Calculations on Y substituting for Sc (site 1 of 2) in Sc2Se3 (space group C2/c) (1 in 12) with SevenNet-l3i5 (machine-learned potential) yield an energy of substitution of -0.4 eV.